Compound & Space group & System & Theory & Remark & Solution energy (against bulk W) [eV] \\
\hline
titanium monosilicide (TiSi) & #62 & interstitial W atom (Wᵢ) & PBEsol on r²SCAN geometries & not checked against measurements; it pushes an atom of Si off its site & 5.72 \\